ZrSi2 grown by thermal ALD on Si-terminated ZrSi2(021) (indexed with c < a < b) from ZrBr4 and Si2H6 in sequence, doses: 10 Pa for 2 s then 100 Pa for 10 s, with 5 s purges by a mean-field microkinetic model on rev-vdW-DF2 (worse than guessing on published processes) (remark: this model missed its lab check; some by-products' volatility is assumed; rests on which adsorbates are assumed to crowd each other) -> lowest deposition temperature within the ALD window, scanned from 50 to 400 °C 375 °C, upper bound of the ALD temperature window, 50–400 °C scan 400 °C
thermal atomic layer deposition of Rh on Rh(100) from Rh(CH2CHCH2)3 and O3, with Rh(CH2CHCH2)3 dosed first, doses: 10 Pa for 2 s then 100 Pa for 10 s, with 5 s purges by a mean-field microkinetic model on r²SCAN+rVV10//rev-vdW-DF2 (worse than guessing on published processes) (remark: this model missed its lab check; the precursor already loosens a ligand as it lands; the model has no sink for the precursor's carbon, so any that stays limits growth; saturation is unsure, as dense layers rebuild the surface) -> lowest deposition temperature within the ALD window, scanned from 50 to 400 °C 50 °C
thermal ALD of W on W(110) from WOCl4, then H2, doses: 10 Pa for 2 s then 100 Pa for 10 s, with 5 s purges by a mean-field microkinetic model on rev-vdW-DF2 (worse than guessing on published processes) (remark: this model missed its lab check; depends on steps whose barriers are unknown; the precursor may go on decomposing, so the real window may end far lower; the film may be impure; by-products leave only because the model's crowding weakens their binding) -> lowest deposition temperature within the ALD window, scanned from 50 to 400 °C 350 °C, upper bound of the ALD temperature window, 50–400 °C scan 400 °C
thermal ALD of Pt on Pt(111) from PtF6, then CH3CH2I, then H2, doses: 10 Pa for 2 s then 100 Pa for 10 s then 100 Pa for 10 s, with 5 s purges by a mean-field microkinetic model on optB88-vdW//rev-vdW-DF2 (worse than guessing on published processes) (remark: this model missed its lab check) -> lowest deposition temperature within the ALD window, scanned from 50 to 400 °C 50 °C
thermal ALD of CoSi on Co/Si-terminated CoSi(100) from Co(iPr-amd)2, then Si2Cl6, then H2, doses: 10 Pa for 2 s then 100 Pa for 10 s then 100 Pa for 10 s, with 5 s purges, iPr-amd: N,N'-diisopropylacetamidinate by a mean-field microkinetic model on r²SCAN+rVV10//rev-vdW-DF2 (worse than guessing on published processes) (remark: this model missed its lab check; growth from the precursor alone may be false; the precursor already loosens a ligand as it lands; the model has no sink for the precursor's carbon, so any that stays limits growth; the precursor may be bound too weakly, as this method favours another spin; the slab's lower magnetic state isn't used; near this end, the deposit may be partly another silicide or the metal) -> lowest deposition temperature within the ALD window, scanned from 50 to 400 °C 300 °C
thermal ALD recipe for Cu on Cu(111) (Cu(acac)2 dose, purge, H2 dose, purge), doses: 10 Pa for 2 s then 100 Pa for 10 s, with 5 s purges, acac: acetylacetonate by a mean-field microkinetic model on r²SCAN+rVV10//rev-vdW-DF2 (worse than guessing on published processes) (remark: this model missed its lab check; the precursor already loosens a ligand as it lands; the model has no sink for the precursor's carbon, so any that stays limits growth; the window has gaps) -> lowest deposition temperature within the ALD window, scanned from 50 to 400 °C 100 °C
thermal ALD of RhSi on Si-terminated MnP-type RhSi(011) (axes b < a < c) from [RhCl(CO)2]2, then SiH4, then H2, doses: 10 Pa for 2 s then 100 Pa for 10 s then 100 Pa for 10 s, with 5 s purges by a mean-field microkinetic model on r²SCAN+rVV10//rev-vdW-DF2 (worse than guessing on published processes) (remark: this model missed its lab check; growth from the precursor alone may be false; the model has no sink for the precursor's carbon, so any that stays limits growth; some by-products' volatility is assumed; saturation is unsure, as dense layers rebuild the surface; the window has gaps; a dose's limit may be the assumed depth at some temperatures; near this end, the deposit may be partly another silicide or the metal) -> lowest deposition temperature within the ALD window, scanned from 50 to 400 °C 150 °C
MoSi2 deposited by thermal ALD (MoCl4 pulse, then Si2Cl6 pulse, then H2 pulse) on Mo/Si-terminated tetragonal MoSi2(110), doses: 10 Pa for 2 s then 100 Pa for 10 s then 100 Pa for 10 s, with 5 s purges by a mean-field microkinetic model on r²SCAN+rVV10//rev-vdW-DF2 (worse than guessing on published processes) (remark: this model missed its lab check; some by-products' volatility is assumed; a dose's limit may be the assumed depth at some temperatures) -> lowest deposition temperature within the ALD window, scanned from 50 to 400 °C 225 °C
O3-based thermal ALD of ruthenium from [Ru(acac)2(CO)2] on Ru(10-15), doses: 10 Pa for 2 s then 100 Pa for 10 s, with 5 s purges, acac: acetylacetonate by a mean-field microkinetic model on RPBE//rev-vdW-DF2 (worse than guessing on published processes) (remark: this model missed its lab check; every site acts as a step edge in the model; the model has no sink for the precursor's carbon, so any that stays limits growth; saturation is unsure, as dense layers rebuild the surface) -> lowest deposition temperature within the ALD window, scanned from 50 to 400 °C 175 °C